First-principles data

1. OH-terminated α-cristobalite SiO₂(101) with 4.9 single Si-OH groups per nm², band of the antisymmetric C-H stretch of CH3 bonded to N (the lower in wavenumber of 2 such; 2 modes per cell) at the reacting site after the step O-H* + SiMe2(NMe2)2 → O-SiMe(NMe2)2* + CH4, 1.6 nm² supercell: rev-vdW-DF2 (remark: such values missed their lab check in r2SCAN+rVV10; the product may have lower forms) intensity-weighted band centre (harmonic) 2909 cm^-1
2. diamond cubic Si in Fd-3m, interstitial F next to interstitial F, charge 0, C2h symmetry, local vibrational mode: the highest of 2 found about its light atoms: RPBE at r2SCAN's lattice (remark: further local modes may be missing) harmonic mode frequency ω (64-site supercell, Brillouin zone sampled at one point) 546 cm^-1